Computed values

Ti$_2$V$_6$C$_4$AsP$_3$ (Cm)
functional: r2SCAN+rVV10
remark: doubtful: it includes the strain energy of another functional's geometry
E$_f$: -0.9 eV/atom

ordered Sn$_{0.5}$Si$_{2.5}$C (Pmm2), +5.4% shear strain between [010] and [100]
functional: DFT-HSE06
computed energy band gap: 0.0 eV

CrMo$_4$Ni (P3m1), on the lattice of WMo4Ni
functional: BEEF-vdW
total magnetic moment per atom: 0.2 μ_B/atom

WZr$_2$Mo$_2$C$_5$ (R3m)
functional: DFT-PBEsol
E$_f$: -0.3 eV/atom